Computed values

According to DFT (r2SCAN), the (010) surface of Sc6SiS5 [C2/m] (ending in Sc2S2 over Sc2SiS) has a surface energy γ of 1.11 J m-2.